First-principles data

formula & symmetry & case & functional & calculated band gap [eV] \\
\hline
Cu2SnS3 & Cmc21 & (100) surface, 11.4 Å film & HSE06 & 1.3 \\
Sc$_{4}$AsTe$_{4}$ & I4/m & - & HSE06 & 0.0 \\